DFT results

compound & system & method & remark & electron barrier Φ$_{e}$ at the interface with negative bound polarization charge [eV] & φ$_{Bn}$ at the interface where P points from the film into the electrode [eV] & hole barrier height for polarization directed away from the interface [eV] & hole SBH at the interface on the head side of the polarization vector [eV] \\
\hline
wurtzite Al$_{0.67}$Sc$_{0.33}$N(0001) film sandwiched between two Mo(110) electrodes under short-circuit boundary conditions & 8 cation planes thick, ordered alloy with zigzag chains of the rarer cation, bcc Mo strained to fit the film, single domain, with 1/3 O added for each outermost cation at its top interface, polarized toward the top interface & HSE06 band edges on the r2SCAN+rVV10 line-up & this method missed its lab check; an interface reacted & 1.31 & 1.59 & 2.91 & 2.63 \\
ferroelectric Pca2_1 Hf$_{0.5}$Zr$_{0.5}$O$_{2}$(001) film sandwiched between Ti-terminated TiN(111) electrodes under short-circuit conditions & 8 cation planes thick, ordered alloy, rock-salt TiN strained to fit the film, abrupt single-domain model, polarization counted from cubic fluorite, with Hf in place of all the outermost cations at its top interface, polarized away from the top interface & PBEsol with a finer k-mesh on r2SCAN+rVV10 geometries & the same calculation in HSE06 missed its lab check; the film became distorted at an interface & 0.69 & 0.33 & 3.33 & 3.69 \\
a shorted capacitor of polar (Pca21) HfO2 (111) between Ru(0001) electrodes & 6 cation planes thick, hcp Ru strained to fit the film, abrupt single-domain model, polarization counted from cubic fluorite, with 1/2 O removed and 1/2 N added for each outermost cation at its top interface, polarized toward the top interface & LDA on r2SCAN+rVV10 geometries & the same calculation in HSE06 missed its lab check & 1.68 & 1.58 & 2.59 & 2.69 \\